DFT results

Formula  Space group  System  Method  Remark  Result
MgZnAsI  R-3m, rhombohedral  -  r²SCAN+D3(BJ)  -  formation energy from the elements -0.81 eV atom⁻¹
ordered Ca2AsCl0.5Br0.5  P2/m, monoclinic  -  DFT-HSE06  doubtful  CBM effective mass 0.36 m_e
ordered Hf0.75Ti0.25C  Pm-3m, cubic  -  DFT (LDA)  -  DOS near EF (about ±0.2 eV) 0.133 states/eV per atom
Mg2Cd3S3Se2  R3m  -  DFT-HSE06  -  calculated Eg 1.92 eV
Zn2HgPI3  Pm, monoclinic  -  DFT-r2SCAN  without LO-TO splitting  highest Γ-point phonon frequency 385 cm^-1
ordered CdS0.25Se0.75  Pm, monoclinic  -  PET-MAD-S 1.6 (machine-learned potential)  -  V/N 27.9 Å³ per atom
Mn4Pt3Ni  P4/mmm  -  DFT-PBEsol  -  DOS near EF (about ±0.2 eV) 0.598 states/eV per atom; near-EF spin polarization -18.03 %; Voigt–Reuss–Hill shear modulus 72.71 GPa; aggregate Young's modulus Y (VRH) 192.1 GPa; C11 250.6 GPa; C12 108.6 GPa
Ba3In2Zn  P4/mmm  on the lattice of Ba3Mg2Zn  DFT-r2SCAN  -  DOS near EF (about ±0.2 eV) 0.841 states/eV per atom; polarization-averaged intraband plasma energy 3.841 eV; free-carrier plasma energy in the ab plane 3.934 eV; intraband plasma energy for polarisation parallel to the c axis 3.647 eV; (ρλ)_avg over directions 18.55 10⁻¹⁶ Ω m²; ρλ figure of merit for basal-plane transport 17.45 10⁻¹⁶ Ω m²